PBEsol on r2SCAN+rVV10 geometries gives a short-circuited Hf(0001)/wurtzite Zn₀.₆₇Mg₀.₃₃O(0001)/Hf(0001) capacitor (8 cation layers thick, ordered alloy with zigzag minority-cation chains, hcp Hf strained to match the film, single domain) (remark: not checked against measurements; an interface reacted; a band edge is near the Fermi level in r2SCAN+rVV10, so carriers may spill into the film) an electric field across the film thickness (negative when opposing the polarisation) of 0.6 MV/cm.

r2SCAN+rVV10 gives the reaction N-H* + Ga(NMe2)3 → N-Ga(NMe2)2* + HNMe2 (first ligand exchange) on GaN(101̄0) surface with every top-layer Ga capped by one NH₂ and every top-layer N capped by one H (periodic surface cell, 0.99 nm²) a Ga-N bond length of the newly formed bond in the product of 1.90 Å.

binary-encounter-Bethe (BEB) theory on G0W0 levels//ωB97X-D3(BJ) gives gaseous BMe2(NH3) (name: amminedimethylboron) (remark: not checked against measurements) an electron-impact total ionization cross section (TICS) at 50 eV of 13.0 Å², an electron-impact total ionization cross section (TICS) at 70 eV of 13.3 Å², an electron-impact total ionization cross section (TICS) at 100 eV of 12.7 Å², an electron-impact total ionization cross section (TICS) at 200 eV of 9.72 Å², an electron-impact total ionization cross section (TICS) at 500 eV of 5.57 Å² and an electron-impact total ionization cross section (TICS) at 1000 eV of 3.35 Å².

DFT (PBEsol) predicts that the band of the symmetric C-H stretch of CH3 bonded to three Mo (one mode per cell) at the reacting site after the step AlMe2(OiPr) → AlMe(OiPr)* + Me* on bare molybdenum (110) substrate (supercell cross-section 1.1 nm²) (remark: the product may have lower forms) has an average interatomic distance in the bonds that stretch of 1.137 Å.

harmonic transition-state theory on RPBE//rev-vdW-DF2 gives surface decomposition of Si₂Cl₆* to SiCl₂SiCl₃* + Cl* on the Si termination of Mo₅Si₃(110) (remark: the reactant is unbound in this method, so this means little) a log10(k_1/s⁻¹), forward step, T = 200 °C of 4.1, a log10(k_1/s⁻¹), forward step, T = 300 °C of 5.5 and a log10(k_1/s⁻¹), forward step, T = 400 °C of 6.4.

PBEsol on rescaled r2SCAN geometries gives a free-standing 1.57 nm diameter [110] nanowire of TaP (I41md) (58 atoms per repeat, as Ta29P29) (remark: partly reconstructed from the ideal cut) a maximum magnetic moment per atomic site of 0.32 μ_B, a minimum local magnetic moment (negative if antiparallel to the largest) of -0.01 μ_B and a signed sum of atomic magnetic moments in the 58-atom cell of 0.95 μ_B.

rev-vdW-DF2//r2SCAN+rVV10 predicts that adsorbed H₂ on fluorinated bixbyite-phase In₂O₃(111) with a bridging F density of 3.4 nm⁻² (undissociated, 0.56 molecules/nm²) (remark: not checked against measurements) has a binding energy to the surface (negative if bound) of -0.10 eV.

r2SCAN+rVV10 gives hexafluorobutadiene adsorbed on W(110), with half a layer of O in threefold hollows (2×1) (coverage 0.88 per nm², intact) a deformation energy of the surface of 0.36 eV, a molecular deformation energy on adsorption of 3.77 eV, an interaction energy between the distorted adsorbate and distorted surface of -5.02 eV and an E_c^nl contribution to E_ads of -0.66 eV.

HSE06 on r2SCAN geometries predicts that an O atom (bonded to 3 In; 2.71 Å from the defect) at an O vacancy holding two H (charge 0; as two H on metals; the missing O was bonded to 2 In and 2 Zn; nearest metals In at 2.1 Å, Zn at 2.3 Å, In at 2.4 Å, Zn at 2.6 Å and Zn at 3.7 Å) in amorphous indium gallium zinc oxide with an atomic ratio of In:Ga:Zn = 5:1:3 (remark: such values missed their lab check; a learned potential made the glass) has a nuclear quadrupole coupling constant C_Q of ¹⁷O of 4.61 MHz.

DFT (PBEsol) predicts that Zn-Hf co-doped h-BN-like AlN (16.7% Zn, 16.7% Hf of cation sites), constrained to be planar (epitaxial constraint: wurtzite-phase (0001), biaxial strain +3%, single quasirandom configuration, Al₃₂Zn₈Hf₈N₄₈) (remark: not checked against measurements) has an energy above the wurtzite film of 120.5 meV per formula unit.

r2SCAN on r2SCAN+rVV10 geometries predicts that a surface O atom (bonded to 3 Zn; 2.7 Å below the adsorbate-free surface's top heavy atom) beside intact adsorbed hexafluoroacetylacetone (enol) on fluorinated wurtzite ZnO(10-10), with 11.9 F per nm² (coverage 0.75 per nm²) (remark: the surface is metastable, as it has a lower form; at best metastable, as a reacted form is lower; a bond of the surface opens) has a ground-state Bader charge of O of -1.25 e and a Bader charge of O with the core hole (hole charge included) of -0.77 e.

HSE06 hybrid DFT gives the Zr-Ga pair (Zr_Si–Ga_Si) in α-quartz silicon dioxide (P3₂21) (charge 0, spin 1/2, about C1 symmetry, nucleus: Si with 4 O at 1.60 to 1.62 Å, 3.46 Å from the atom with the most spin) (remark: HSE06, which gave the structure, may spread the hole too far; the isotropic part lacks core polarization) a weakest principal silicon-29 hyperfine coupling of 6.60 MHz, a ²⁹Si A-tensor principal component of second-largest magnitude of 8.24 MHz and a ²⁹Si A-tensor eigenvalue of greatest magnitude of 8.75 MHz.

LAK on r2SCAN geometries gives an O atom (neighbours Zn at 1.85 Å (which has 3 O), In at 2.06 Å (5 O), In at 2.15 Å (5 O); 3.59 Å from the defect) at an O vacancy holding one H (charge 0; as H on metal; the missing O was bonded to 2 In and 1 Zn; nearest metals In at 1.6 Å, Zn at 2.4 Å, In at 2.4 Å, Ga at 3.0 Å and In at 3.7 Å) in amorphous InGaZnO4 of low density (4.75 g/cm³) (remark: a learned potential made the glass; it may ionize in a larger cell; this form is never the stable one in HSE06) an integrated s spin density within the atom's PAW sphere of 0.007 electrons and an α minus β p-electron population in the atom's PAW sphere of 0.062 electrons.

B2GP-PLYP-D3(BJ)//ωB97X-D3(BJ) predicts that the gas-phase ion-pair formation e⁻ + GaH2(hmds) → GaH(hmds)⁺ + H⁻ + e⁻ (hmds: bis(trimethylsilyl)amido) (remark: not checked against measurements) has a thermochemical reaction threshold ΔE(0 K) of 8.63 eV.

r2SCAN+rVV10//rev-vdW-DF2 predicts that the reaction Rh(MeCp)(chd)* → Rh(MeCp)* + chd* on Rh(211) precovered with 7.3 CO per nm² (1.78 nm² cell, chd: 1,3-cyclohexadiene) (remark: the same calculation in rev-vdW-DF2 missed its lab check on clean surfaces' barriers; the saddle has no imaginary mode on a rigid slab; the layer rearranges into a higher form than its reference, and a lower one may exist; the saddle is mainly another motion than the bond's breaking; the slab's lower magnetic state isn't used) has an E_a from the adsorbed reactant of 1.54 eV and a transition-state level on the energy profile, with the gas-phase reactant as zero of -1.37 eV.

r2SCAN+rVV10 predicts that the band of the Si-O stretch of OH bonded to Si (mixed with the bend of OH bonded to Si; motion of the slab's own bonds; 9 modes per cell) at the reacting site after the step O-H* + HfCl4 → O-HfCl3* + HCl on (0001) face of 4H-SiC with each surface silicon capped by a single OH group (supercell cross-section 1.0 nm²) (remark: not checked against measurements; an idealized termination; the product may have lower forms) has an IR intensity per cell with the field normal to the surface of 100 km/mol.